Computed values

formula, space group, system, theory, remark, result
cubic perovskite SrNbO3, -, at 15 GPa, HSE, -, DOS near EF (about ±0.2 eV) 0.157 states/eV per atom
InSnS3, C2/m, -, rev-vdW-DF2, -, enthalpy of formation -0.49 eV/atom
Hf5C3P2, R-3m, -, PET-OMAD-S (machine-learned potential), without LO-TO splitting, highest optical phonon frequency at Γ 604 cm-1
AuAsO2, C2/m, -, SevenNet-l3i5 (machine-learned potential), -, highest phonon frequency at q = 0 for the cell used in the calculation 703.7 cm-1